Calculated properties

Formula, System, Theory, Remark, r(O–O) [angstrom], "Maximum harmonic wavenumber ν̃_max of the defect atoms, host held fixed [cm^-1]", Average net Bader charge on that O [e]
O_i in amorphous InGaZnO₄ with a low mass density of 4.75 g/cm³, "charge 0, as a peroxide ion, with O bonded to Ga at 1.90 Å, In at 2.28 Å, and O bonded to Zn at 2.15 Å, In at 2.25 Å, In at 2.26 Å", DFT (r2SCAN), a learned potential made the glass, 1.505, 866, -0.73
interstitial O₂ molecule in amorphous In-Ga-Zn oxide (In:Ga:Zn = 1:3:2), "q = 0, molecular O₂ (S = 1), no metal–O bonds", DFT (r2SCAN), a learned potential made the glass, 1.209, 1549, -0.07